{"compound": "alpha-Ga2O3(10-11) slab", "system": "4.1 Å slab", "method": "PBEsol", "average nearest-neighbor distance ⟨d_NN⟩ [Å]": 1.806, "extent of the slab's atomic coordinates along the surface normal [Å]": 4.010, "minimum nearest-neighbour distance [Å]": 1.758}
{"compound": "AuHf2(110) slab", "space_group": "I4/mmm, #139", "system": "6.8 Å slab", "method": "PBEsol", "average nearest-neighbor distance ⟨d_NN⟩ [Å]": 2.855, "extent of the slab's atomic coordinates along the surface normal [Å]": 4.441, "minimum nearest-neighbour distance [Å]": 2.844}
{"compound": "MnP-type NiGe(100) slab", "system": "10.6 Å slab", "method": "r2SCAN", "average nearest-neighbor distance ⟨d_NN⟩ [Å]": 2.339, "extent of the slab's atomic coordinates along the surface normal [Å]": 9.796, "minimum nearest-neighbour distance [Å]": 2.301}
{"compound": "NaNCO", "space_group": "R3m", "system": "(11-20) surface, 6.9 Å film", "method": "LDA", "average nearest-neighbor distance ⟨d_NN⟩ [Å]": 1.467, "extent of the slab's atomic coordinates along the surface normal [Å]": 5.393, "minimum nearest-neighbour distance [Å]": 1.184}
{"compound": "Sb2STe2", "space_group": "R3m, #160", "system": "two-dimensional (2D) nanosheet, 2 monolayers", "method": "PBE+D3(BJ)", "average nearest-neighbor distance ⟨d_NN⟩ [Å]": 2.899, "out-of-plane distance between the outermost atoms [Å]": 16.83, "average spacing between adjacent layers [Å]": 9.690}
{"compound": "ordered Hf0.5Ti0.5Ge0.5Si1.5(100) slab", "space_group": "C2, #5", "system": "6.4 Å slab", "method": "PBEsol", "average nearest-neighbor distance ⟨d_NN⟩ [Å]": 2.577, "extent of the slab's atomic coordinates along the surface normal [Å]": 4.387, "minimum nearest-neighbour distance [Å]": 2.505}
{"compound": "ZrGeO4(100) slab", "space_group": "I-4m2, #119", "system": "5.8 Å slab", "method": "PBE", "average nearest-neighbor distance ⟨d_NN⟩ [Å]": 1.878, "extent of the slab's atomic coordinates along the surface normal [Å]": 4.727, "minimum nearest-neighbour distance [Å]": 1.759}
{"compound": "petříčekite (CuSe2)", "system": "(100) surface, 7.6 Å slab", "method": "PBE", "average nearest-neighbor distance ⟨d_NN⟩ [Å]": 2.393, "extent of the slab's atomic coordinates along the surface normal [Å]": 6.947, "minimum nearest-neighbour distance [Å]": 2.362}
{"compound": "ZrTa2C3", "space_group": "P21/m", "system": "(100) surface, 16.6 Å film", "method": "PBEsol", "average nearest-neighbor distance ⟨d_NN⟩ [Å]": 2.179, "extent of the slab's atomic coordinates along the surface normal [Å]": 15.36, "minimum nearest-neighbour distance [Å]": 2.064}
{"compound": "hexagonal InN(11-20) slab", "system": "7.0 Å slab", "method": "LDA", "average nearest-neighbor distance ⟨d_NN⟩ [Å]": 2.075, "extent of the slab's atomic coordinates along the surface normal [Å]": 5.307, "minimum nearest-neighbour distance [Å]": 2.040}
{"compound": "InSc2(10-10) slab", "space_group": "P63/mmc, #194", "system": "4.3 Å slab", "method": "PBEsol", "average nearest-neighbor distance ⟨d_NN⟩ [Å]": 2.918, "extent of the slab's atomic coordinates along the surface normal [Å]": 3.076, "minimum nearest-neighbour distance [Å]": 2.828}
{"compound": "Sc2O3(0001) slab", "space_group": "R-3c, #167", "system": "7.1 Å slab", "method": "PBEsol", "average nearest-neighbor distance ⟨d_NN⟩ [Å]": 2.025, "extent of the slab's atomic coordinates along the surface normal [Å]": 4.605, "minimum nearest-neighbour distance [Å]": 1.954}
{"compound": "fluorite-type NiSi2(110) slab", "system": "3.8 Å slab", "method": "PBE", "average nearest-neighbor distance ⟨d_NN⟩ [Å]": 2.312, "extent of the slab's atomic coordinates along the surface normal [Å]": 2.076, "minimum nearest-neighbour distance [Å]": 2.312}
{"compound": "rammelsbergite (NiAs2)", "space_group": "Pnnm", "system": "(010) surface, 11.5 Å film", "method": "PBEsol", "average nearest-neighbor distance ⟨d_NN⟩ [Å]": 2.308, "extent of the slab's atomic coordinates along the surface normal [Å]": 10.17, "minimum nearest-neighbour distance [Å]": 2.275}
{"compound": "LiCu2Cd", "space_group": "P63/mmc", "system": "(10-10) surface, 7.3 Å film", "method": "PBEsol", "average nearest-neighbor distance ⟨d_NN⟩ [Å]": 2.463, "extent of the slab's atomic coordinates along the surface normal [Å]": 5.968, "minimum nearest-neighbour distance [Å]": 2.372}
{"compound": "Pd(111) slab", "space_group": "Fm-3m, #225", "system": "9.1 Å slab", "method": "PBE", "average nearest-neighbor distance ⟨d_NN⟩ [Å]": 2.782, "extent of the slab's atomic coordinates along the surface normal [Å]": 6.833, "minimum nearest-neighbour distance [Å]": 2.778}